According to the study of a defect (r2SCAN, against HSE06's band edges), interstitial H in Zn2BeSe3 [Cc] has a mid-gap defect formation energy in the most favourable chemical-potential limit of 2.42 eV. According to r²SCAN, Cr2O5Te [P-1] has a mass density of 5.20 g/cm3, an E_compound − E_competing phases of 58 meV per atom and a cohesive energy of 4.79 eV/atom. According to r²SCAN, a (1 0 1)-oriented surface of LaMgO6TaZn [P4_2/n] has a specific surface energy of 1.3 J m⁻². According to r²SCAN, BaO6Pa2 [Pnma] has a high-frequency relative permittivity of 4.17, a minimum optical phonon frequency at q = 0 of 41 1/cm and a highest phonon frequency at Γ with the non-analytical term correction of 758 1/cm.